When cubic NbW in Pm-3m is calculated with AM05, the formation energy is -0.02 eV/atom.